First-principles data

Crystal, Space group, Theory, Remark, Result
Na3ScF2I4, I4/mmm, PBE, -, calculated band gap 2.6 eV
B6N5P, R32, rVV10, without LO-TO splitting, top optical phonon 1411 cm⁻¹